Computed values

With r2SCAN, we obtain for Hf5Hg3N3 (space group P63mc, no. 186) a calculated band gap of 0.00 eV. With HSE06, we obtain for BaBiInS4 (space group Pnma, no. 62) a calculated band gap of 2.25 eV. Calculations on SnGeClF3 (space group P213, no. 198) with HSE06 yield a calculated band gap of 4.79 eV. With GW (G0W0 from HSE06), we obtain for BeIn15As15Te (space group Cm, no. 8) (start: HSE06) a calculated band gap of 0.79 eV. Calculations on Bi2MgTe4 (space group R-3m, no. 166) with HSE06 with spin-orbit coupling yield a calculated band gap of 0.12 eV. With r²SCAN+U, we obtain for Cu3Be4Al5O16 (space group P-1, no. 2) a calculated band gap of 1.23 eV. With r2SCAN, we obtain for Li2CuAsS4 (space group I-4) a calculated band gap of 1.53 eV. With HSE06, we obtain for Rb3GdSc2O6 (space group I-42d, no. 122) a calculated band gap of 4.58 eV. With r²SCANh, we obtain for cubic antiperovskite Mg3AsN a calculated band gap of 2.54 eV. Calculations on TmHO (space group Pnma, no. 62) with an optimally tuned hybrid (remark: 4f levels left out) yield a calculated band gap of 5.05 eV. With HSE06, we obtain for TiNbO3(PO4) (space group Pc, no. 7) a calculated band gap of 3.78 eV. With r2SCAN, we obtain for KPb2BiSe4 (space group R-3m, no. 166) a calculated band gap of 0.85 eV.